compound	symmetry	case	functional	remark	result
CaYAgTe₃	Cmcm, No. 63	-	r²SCAN+SOC	-	formation enthalpy -1.3 eV/atom
LaCu₂Ge₂	I4/mmm, No. 139	-	r²SCAN+rVV10+SOC	-	N(E) within ~0.2 eV of E_F 0.274 states/eV per atom
La₂Zn₃Al	Cm, No. 8	-	PBEsol	-	N(E) within ~0.2 eV of E_F 0.625 states/eV per atom; isotropic shear modulus μ (Hill approximation) 32.33 GPa; polycrystalline Young's modulus (Hill) 81.08 GPa; orientationally averaged unscreened plasma frequency 3.382 eV; orientationally averaged ρλ figure of merit 17.97 10⁻¹⁶ Ω m²; Poisson's ratio (Voigt–Reuss–Hill average) 0.254
Zn₂PbSeS₃	Cm, No. 8	-	GW (G0W0 from PBEsol)	-	computed band gap E_g 1.3 eV
ordered Si₀.₅Ge₀.₅O₂	Cc, No. 9	-0.8% biaxial strain in the (001) plane	HSE06	-	computed band gap E_g 6.7 eV
Ba₂ScHfO₆	Fm3̄m, No. 225	-	LDA	-	N(E) within ~0.2 eV of E_F 0.719 states/eV per atom
Y₂H₂SeS₃	Pm, No. 6	-0.75% uniaxial strain along [010]	vdW-DF3-opt1	-	volume per atom 21 Å³/atom
In₂Ga₄AlP₇	Imm2, No. 44	+2% uniaxial strain along [100]	r2SCAN	-	longest Ga–neighbour distance in the first coordination sphere 2.400 Å; mean ε_trans -0.475 %
LiNbOsSi	F4̄3m, No. 216	-	r2SCAN	without LO-TO splitting	highest phonon wavenumber at q = 0 (without LO–TO splitting) 454 1/cm
PtAlSn	F4̄3m, No. 216	-	PET-OMAD-S (machine-learned potential)	-	transverse wave speed c_T in a polycrystalline solid 1.751 km s⁻¹; Debye temperature from elastic constants 219.1 K
NbB₄	Immm, No. 71	-	PBEsol	-	N(E) within ~0.2 eV of E_F 0.284 states/eV per atom; isotropic shear modulus μ (Hill approximation) 202.4 GPa; polycrystalline Young's modulus (Hill) 480.4 GPa; Poisson's ratio (Voigt–Reuss–Hill average) 0.187; longitudinal wave velocity of the polycrystalline aggregate 10.21 km s⁻¹; transverse wave speed c_T in a polycrystalline solid 6.335 km s⁻¹
FePt2Ni	P4/mmm	-0.75% uniaxial strain along [001]	HSE06	without LO-TO splitting	highest phonon wavenumber at q = 0 (without LO–TO splitting) 248 1/cm